{"compound": "Mo6Nb", "space_group": "Fmmm", "method": "PET-OMAD-S (machine-learned potential)", "energy of formation [eV/atom]": 0.0}
{"compound": "GaBr2I", "space_group": "P63/mmc", "method": "PET-OMat-S (machine-learned potential)", "energy of formation [eV/atom]": -0.5}
{"compound": "Mn4CoPtNi4", "space_group": "P4/m", "method": "DFT (LDA)", "remark": "not the ground state; doubtful", "energy of formation [eV/atom]": 0.0}
{"compound": "Ir3SiO8", "space_group": "Immm", "method": "TM", "remark": "doubtful: it includes the strain energy of another functional's geometry", "energy of formation [eV/atom]": -1.2}
{"compound": "ThK4Se4", "space_group": "C2/m", "method": "SCAN", "remark": "doubtful: it includes the strain energy of another functional's geometry", "energy of formation [eV/atom]": -1.6}
{"compound": "Y2Zr2S7", "space_group": "C2/m", "method": "DFT-PBEsol", "energy of formation [eV/atom]": -1.7}
{"compound": "AlCuAgPt", "space_group": "Pmmm", "method": "DFT-PBEsol", "energy of formation [eV/atom]": -0.4}
{"compound": "TaTi2C", "space_group": "P63/mmc", "method": "PET-OMat-S (machine-learned potential)", "energy of formation [eV/atom]": -0.4}
{"compound": "VSe2", "space_group": "P63mc", "method": "MACE-MPA-0 (machine-learned potential)", "remark": "doubtful: it includes the strain energy of another functional's geometry", "energy of formation [eV/atom]": -0.7}
{"compound": "RuTl4O4", "space_group": "C2/m", "method": "rMS-RPBEl", "remark": "doubtful: it includes the strain energy of another functional's geometry", "energy of formation [eV/atom]": -0.5}
{"compound": "InCuAuNi", "space_group": "P4222", "method": "DFT-PBEsol", "energy of formation [eV/atom]": -0.1}
{"compound": "HfSbO4", "space_group": "C2/m", "method": "vdW-DF2", "energy of formation [eV/atom]": -2.4}
{"compound": "Sn6Ge5C", "space_group": "P3m1", "method": "DFT-PBEsol", "energy of formation [eV/atom]": 0.3}
{"compound": "Al4Ni2Mn", "space_group": "R-3m", "method": "DFT-PBEsol", "energy of formation [eV/atom]": -0.5}
{"compound": "Ni4Co3", "space_group": "R3", "method": "WC", "remark": "doubtful: it includes the strain energy of another functional's geometry", "energy of formation [eV/atom]": 0.0}
{"compound": "Mo3Si5Ge", "space_group": "C2", "method": "hybrid DFT (HSE06)", "energy of formation [eV/atom]": -0.4}
{"compound": "Ga7AlAs2Sb6", "space_group": "Pm", "method": "WC", "remark": "doubtful: it includes the strain energy of another functional's geometry", "energy of formation [eV/atom]": -0.2}
{"compound": "Zn2CoFeHf8", "space_group": "I4/mmm", "method": "DFT (LDA)", "remark": "doubtful: it includes the strain energy of another functional's geometry", "energy of formation [eV/atom]": -0.2}
{"compound": "AlFeGe", "space_group": "Pnma", "method": "DFT-PBEsol", "energy of formation [eV/atom]": -0.2}
{"compound": "RbCuMnTe2", "space_group": "I-4m2", "method": "MACE-MPA-0 (machine-learned potential)", "energy of formation [eV/atom]": -0.5}
{"compound": "D03 Mn3Si", "method": "DFT (LDA)", "remark": "doubtful: it includes the strain energy of another functional's geometry", "energy of formation [eV/atom]": -0.2, "experiment": "formation enthalpy -114 kJ/mol (298 K)"}
{"compound": "TaS2", "space_group": "R-3m", "method": "SevenNet-l3i5 (machine-learned potential)", "remark": "doubtful: it includes the strain energy of another functional's geometry", "energy of formation [eV/atom]": -1.0, "experiment": "TaS2 (phase not stated): formation enthalpy -84.6 kcal/mol (298 K)"}
{"compound": "InFe6Sb", "space_group": "P4/mmm", "method": "hybrid DFT (HSE06)", "remark": "doubtful: it includes the strain energy of another functional's geometry", "energy of formation [eV/atom]": 0.0}
{"compound": "TaW3Se8", "space_group": "P-6m2", "method": "DFT (r2SCAN)", "remark": "doubtful: it includes the strain energy of another functional's geometry", "energy of formation [eV/atom]": -0.7}
{"compound": "MnNiGe4", "space_group": "P4/mmm", "method": "DFT (r2SCAN)", "energy of formation [eV/atom]": 0.0}
{"compound": "In2Ba2P2O", "space_group": "I4/mmm", "method": "hybrid DFT (HSE06)", "remark": "doubtful: it includes the strain energy of another functional's geometry", "energy of formation [eV/atom]": -0.9}
{"compound": "Ti6CoZn", "space_group": "I4/mmm", "method": "DFT (r2SCAN)", "remark": "doubtful: it includes the strain energy of another functional's geometry", "energy of formation [eV/atom]": -0.1}
{"compound": "EuCoRh4P2", "space_group": "Immm", "method": "PET-OMat-S (machine-learned potential)", "energy of formation [eV/atom]": -0.7}
{"compound": "TiTa3", "space_group": "Fm-3m", "method": "SevenNet-l3i5 (machine-learned potential)", "energy of formation [eV/atom]": 0.1}
{"compound": "Nb2Mo2CN", "space_group": "P3m1", "method": "WC", "remark": "doubtful: it includes the strain energy of another functional's geometry", "energy of formation [eV/atom]": -0.5}
{"compound": "Ag6GeSO8", "space_group": "I41/amd", "method": "DFT (r2SCAN)", "energy of formation [eV/atom]": -0.9}
{"compound": "H8P2ClF", "space_group": "F-43m", "method": "DFT (r2SCAN)", "energy of formation [eV/atom]": -0.4}